Computed values

SevenNet-0 (machine-learned potential) run on CoAu3 (Pm-3m) (remark: not the ground state) finished: energy of mixing from Au and Co in the Fm-3m structure = 238.7 meV/atom